DFT-HSE06 predicts that Hf on Al's site next to N on O's site in α-Al2O3 (R-3c) has a complex binding energy for (Hf_{Al}–N_{O})²⁺ formed from Hf_{Al}⁺ + N_{O}⁺ (energy released on pairing) of -0.09 eV, a complex binding energy for (Hf_{Al}–N_{O})⁺ formed from Hf_{Al}⁺ + N_{O}⁰ (energy released on pairing) of 0.11 eV, a complex binding energy for (Hf_{Al}–N_{O})⁰ formed from Hf_{Al}⁺ + N_{O}⁻ (energy released on pairing) of 0.91 eV, a complex binding energy for (Hf_{Al}–N_{O})⁻ formed from Hf_{Al}⁰ + N_{O}⁻ (energy released on pairing) of 0.21 eV and a complex binding energy for (Hf_{Al}–N_{O})²⁻ formed from Hf_{Al}⁻ + N_{O}⁻ (energy released on pairing) of -0.13 eV.